Task: estimate the r2SCAN result for LiBa$_{2}$ZnFeN$_{3}$ (Cc, #9).
Answer: net magnetic moment μ 0.00 Bohr magnetons per atom